Computed values

A (010)-oriented surface of Sc3As2S (No. 71) was studied in r2SCAN+rVV10, where its surface energy γ equals 0.88 J m-2. Within r2SCAN+rVV10, the (11-23) surface of Cd4ZnSe5 (R3m) is found to have a surface energy γ of 0.55 J m-2. The (110) surface of La2ZrO5 (Pnma) was studied in r²SCAN, where its surface energy γ equals 0.94 J m-2. Within r²SCAN, the (100) surface of BaGaF5 (P212121) (remark: perhaps lowered by a distortion) is found to have a surface energy γ of 0.51 J m-2. A (101)-oriented surface of Dy2ZnS4 (No. 62) was studied in r2SCAN+rVV10, where its surface energy γ equals 0.83 J m-2. Within r²SCAN, a (010)-oriented surface of Cu2CdSiSeS3 (No. 31) is found to have a surface energy γ of 0.23 J m-2. The (100) surface of Fe2MnAl (I4/mmm) was studied in r²SCAN, where its surface energy γ equals 1.94 J m-2. Within r2SCAN+rVV10, a (0001)-oriented surface of Ti2PTe2 (No. 166) is found to have a surface energy γ of 0.19 J m-2.